Simulation summary

Calculations on ThIr3B2 [No. 191] with DFT-r2SCAN yield an rms thermal displacement of Th atoms parallel to c at 298 K of 0.070 Å, a 298 K rms displacement ⟨u_⊥c²⟩^(1/2) of thorium atoms of 0.071 Å, an rms thermal displacement of Ir atoms parallel to c at 298 K of 0.099 Å, a 298 K rms displacement ⟨u_⊥c²⟩^(1/2) of iridium atoms of 0.056 Å, an rms thermal displacement of B atoms parallel to c at 298 K of 0.069 Å and a 298 K rms displacement ⟨u_⊥c²⟩^(1/2) of boron atoms of 0.091 Å.
With DFT-r2SCAN, we obtain for VSbO4 [I41md] an rms thermal displacement of V atoms parallel to c at 298 K of 0.053 Å, a 298 K rms displacement ⟨u_⊥c²⟩^(1/2) of vanadium atoms of 0.058 Å, an rms thermal displacement of Sb atoms parallel to c at 298 K of 0.050 Å, a 298 K rms displacement ⟨u_⊥c²⟩^(1/2) of antimony atoms of 0.051 Å, an rms thermal displacement of O atoms parallel to c at 298 K of 0.064 Å and a 298 K rms displacement ⟨u_⊥c²⟩^(1/2) of oxygen atoms of 0.073 Å.
Calculations on Rb2Co(H2P2O7)2·2H2O [No. 2] with r2SCAN+U yield an rms displacement of O along the a axis at 298 K of 0.140 Å, a b-axis RMS displacement of O at 298 K of 0.150 Å and an rms thermal displacement of O atoms parallel to c at 298 K of 0.132 Å.
With DFT-r2SCAN, we obtain for ussingite (Na2AlSi3O8(OH)) an rms displacement of Na along the a axis at 298 K of 0.138 Å, a b-axis RMS displacement of Na at 298 K of 0.130 Å, an rms thermal displacement of Na atoms parallel to c at 298 K of 0.120 Å, an rms displacement of Al along the a axis at 298 K of 0.078 Å, a b-axis RMS displacement of Al at 298 K of 0.077 Å and an rms thermal displacement of Al atoms parallel to c at 298 K of 0.082 Å.
With DFT-r2SCAN, we obtain for layered perovskite Ca3Ti2O7 an rms displacement of Ca along the a axis at 298 K of 0.075 Å, a b-axis RMS displacement of Ca at 298 K of 0.090 Å, an rms thermal displacement of Ca atoms parallel to c at 298 K of 0.095 Å, an rms displacement of Ti along the a axis at 298 K of 0.071 Å, a b-axis RMS displacement of Ti at 298 K of 0.066 Å and an rms thermal displacement of Ti atoms parallel to c at 298 K of 0.065 Å.
Calculations on Co5Ga3 [No. 65] with DFT-r2SCAN yield an rms displacement of Co along the a axis at 298 K of 0.069 Å, a b-axis RMS displacement of Co at 298 K of 0.069 Å, an rms thermal displacement of Co atoms parallel to c at 298 K of 0.068 Å, an rms displacement of Ga along the a axis at 298 K of 0.067 Å, a b-axis RMS displacement of Ga at 298 K of 0.067 Å and an rms thermal displacement of Ga atoms parallel to c at 298 K of 0.068 Å.
Calculations on PdSeO3 [Pnma] with DFT-r2SCAN yield an rms displacement of Pd along the a axis at 298 K of 0.082 Å, a b-axis RMS displacement of Pd at 298 K of 0.074 Å, an rms thermal displacement of Pd atoms parallel to c at 298 K of 0.088 Å, an rms displacement of Se along the a axis at 298 K of 0.077 Å, a b-axis RMS displacement of Se at 298 K of 0.080 Å and an rms thermal displacement of Se atoms parallel to c at 298 K of 0.096 Å.
Calculations on KNdPdO3 [No. 12] with DFT-r2SCAN yield an rms displacement of K along the a axis at 298 K of 0.103 Å, a b-axis RMS displacement of K at 298 K of 0.125 Å, an rms thermal displacement of K atoms parallel to c at 298 K of 0.106 Å, an rms displacement of Nd along the a axis at 298 K of 0.062 Å, a b-axis RMS displacement of Nd at 298 K of 0.071 Å and an rms thermal displacement of Nd atoms parallel to c at 298 K of 0.091 Å.
Calculations on H-type La2Si2O7 with DFT-r2SCAN yield an rms displacement of O along the a axis at 298 K of 0.092 Å, a b-axis RMS displacement of O at 298 K of 0.092 Å and an rms thermal displacement of O atoms parallel to c at 298 K of 0.089 Å.
With r2SCAN+rVV10, we obtain for CuSn(NH3)2(OH)6 [No. 2] an rms displacement of Cu along the a axis at 298 K of 0.113 Å, a b-axis RMS displacement of Cu at 298 K of 0.120 Å, an rms thermal displacement of Cu atoms parallel to c at 298 K of 0.111 Å, an rms displacement of Sn along the a axis at 298 K of 0.093 Å, a b-axis RMS displacement of Sn at 298 K of 0.093 Å and an rms thermal displacement of Sn atoms parallel to c at 298 K of 0.101 Å.
Calculations on ordered Mg0.25Zn0.75O [No. 8] with DFT-r2SCAN yield an rms displacement of O along the a axis at 298 K of 0.085 Å, a b-axis RMS displacement of O at 298 K of 0.082 Å and an rms thermal displacement of O atoms parallel to c at 298 K of 0.082 Å.
With r2SCAN+U+rVV10, we obtain for CdI2-type CoBr2 an rms thermal displacement of Co atoms parallel to c at 298 K of 0.151 Å, a 298 K rms displacement ⟨u_⊥c²⟩^(1/2) of cobalt atoms of 0.106 Å, an rms thermal displacement of Br atoms parallel to c at 298 K of 0.129 Å and a 298 K rms displacement ⟨u_⊥c²⟩^(1/2) of bromine atoms of 0.112 Å.
Calculations on BaLaCuS3 [Pnma] with r2SCAN+rVV10 yield an rms displacement of Cu along the a axis at 298 K of 0.103 Å, a b-axis RMS displacement of Cu at 298 K of 0.136 Å, an rms thermal displacement of Cu atoms parallel to c at 298 K of 0.117 Å, an rms displacement of S along the a axis at 298 K of 0.092 Å, a b-axis RMS displacement of S at 298 K of 0.088 Å and an rms thermal displacement of S atoms parallel to c at 298 K of 0.098 Å.
Calculations on Mg14CoFeO16 [No. 123] with r2SCAN+U yield an rms thermal displacement of Mg atoms parallel to c at 298 K of 0.064 Å, a 298 K rms displacement ⟨u_⊥c²⟩^(1/2) of magnesium atoms of 0.064 Å, an rms thermal displacement of Co atoms parallel to c at 298 K of 0.058 Å, a 298 K rms displacement ⟨u_⊥c²⟩^(1/2) of cobalt atoms of 0.061 Å, an rms thermal displacement of Fe atoms parallel to c at 298 K of 0.064 Å and a 298 K rms displacement ⟨u_⊥c²⟩^(1/2) of iron atoms of 0.060 Å.
Calculations on BaZnCl4 [No. 52] with r2SCAN+rVV10 yield an rms displacement of Cl along the a axis at 298 K of 0.151 Å, a b-axis RMS displacement of Cl at 298 K of 0.182 Å and an rms thermal displacement of Cl atoms parallel to c at 298 K of 0.170 Å.
Calculations on Ba5Dy8Zn4O21 [No. 87] with DFT-r2SCAN yield an rms thermal displacement of O atoms parallel to c at 298 K of 0.084 Å and a 298 K rms displacement ⟨u_⊥c²⟩^(1/2) of oxygen atoms of 0.084 Å.
With r2SCAN+rVV10, we obtain for telluronevskite (Bi3TeSe2) [No. 164] an rms thermal displacement of Bi atoms parallel to c at 298 K of 0.146 Å, a 298 K rms displacement ⟨u_⊥c²⟩^(1/2) of bismuth atoms of 0.118 Å, an rms thermal displacement of Te atoms parallel to c at 298 K of 0.121 Å, a 298 K rms displacement ⟨u_⊥c²⟩^(1/2) of tellurium atoms of 0.105 Å, an rms thermal displacement of Se atoms parallel to c at 298 K of 0.117 Å and a 298 K rms displacement ⟨u_⊥c²⟩^(1/2) of selenium atoms of 0.103 Å.
With DFT-r2SCAN, we obtain for LaMnOTe2 [No. 12] an rms displacement of O along the a axis at 298 K of 0.106 Å, a b-axis RMS displacement of O at 298 K of 0.090 Å, an rms thermal displacement of O atoms parallel to c at 298 K of 0.107 Å, an rms displacement of Te along the a axis at 298 K of 0.097 Å, a b-axis RMS displacement of Te at 298 K of 0.100 Å and an rms thermal displacement of Te atoms parallel to c at 298 K of 0.110 Å.
With DFT-r2SCAN, we obtain for DyMoB4 [No. 55] an rms displacement of B along the a axis at 298 K of 0.059 Å, a b-axis RMS displacement of B at 298 K of 0.058 Å and an rms thermal displacement of B atoms parallel to c at 298 K of 0.063 Å.
Calculations on KMgBi [No. 129] with r2SCAN+rVV10 yield an rms thermal displacement of K atoms parallel to c at 298 K of 0.152 Å, a 298 K rms displacement ⟨u_⊥c²⟩^(1/2) of potassium atoms of 0.151 Å, an rms thermal displacement of Mg atoms parallel to c at 298 K of 0.135 Å, a 298 K rms displacement ⟨u_⊥c²⟩^(1/2) of magnesium atoms of 0.118 Å, an rms thermal displacement of Bi atoms parallel to c at 298 K of 0.123 Å and a 298 K rms displacement ⟨u_⊥c²⟩^(1/2) of bismuth atoms of 0.111 Å.
Calculations on BaYGe4N7 [No. 186] with DFT-r2SCAN yield an rms thermal displacement of N atoms parallel to c at 298 K of 0.077 Å and a 298 K rms displacement ⟨u_⊥c²⟩^(1/2) of nitrogen atoms of 0.084 Å.
Calculations on LiZn(SO4)F [Pnma] with DFT-r2SCAN yield an rms displacement of S along the a axis at 298 K of 0.086 Å, a b-axis RMS displacement of S at 298 K of 0.075 Å, an rms thermal displacement of S atoms parallel to c at 298 K of 0.090 Å, an rms displacement of O along the a axis at 298 K of 0.120 Å, a b-axis RMS displacement of O at 298 K of 0.112 Å and an rms thermal displacement of O atoms parallel to c at 298 K of 0.114 Å.
With DFT-r2SCAN, we obtain for BaCa2Ti2H14 [No. 139] an rms thermal displacement of Ba atoms parallel to c at 298 K of 0.092 Å, a 298 K rms displacement ⟨u_⊥c²⟩^(1/2) of barium atoms of 0.092 Å, an rms thermal displacement of Ca atoms parallel to c at 298 K of 0.087 Å, a 298 K rms displacement ⟨u_⊥c²⟩^(1/2) of calcium atoms of 0.090 Å, an rms thermal displacement of Ti atoms parallel to c at 298 K of 0.067 Å and a 298 K rms displacement ⟨u_⊥c²⟩^(1/2) of titanium atoms of 0.074 Å.
With DFT-r2SCAN, we obtain for BaSr2(PO4)2 [No. 166] an rms thermal displacement of Ba atoms parallel to c at 298 K of 0.065 Å, a 298 K rms displacement ⟨u_⊥c²⟩^(1/2) of barium atoms of 0.095 Å, an rms thermal displacement of Sr atoms parallel to c at 298 K of 0.087 Å, a 298 K rms displacement ⟨u_⊥c²⟩^(1/2) of strontium atoms of 0.092 Å, an rms thermal displacement of P atoms parallel to c at 298 K of 0.070 Å and a 298 K rms displacement ⟨u_⊥c²⟩^(1/2) of phosphorus atoms of 0.072 Å.